First-principles data

[PET-MAD-S 1.6 (machine-learned potential)] AgCu2AsTe4 in I-42m: volume = 28.2 Å³/atom
[DFT-LDA] LaClBrI in R3m: volume = 32.0 Å³/atom